Calculated properties

compound & case & functional & remark & initial-state O 1s core-level binding energy shift relative to the O average in the defect-free film [eV] & initial-state O 1s core-level shift (CLS) from the same atom's binding energy in the pristine structure [eV] \\
\hline
low-density amorphous InGaZnO4 (5.53 g/cm³) & O atom (bonded to 2 In, 1 Ga and 1 Zn; 3.95 Å from the defect) at an O vacancy (charge 0; the missing O was bonded to 1 In, 1 Ga and 2 Zn; nearest metals In at 1.9 Å, Zn at 2.0 Å, Zn at 2.2 Å, Ga at 2.3 Å and Zn at 3.6 Å) & r2SCAN & not checked against measurements; a learned potential made the glass; with the core hole its sign may differ & -0.05 & -0.19 \\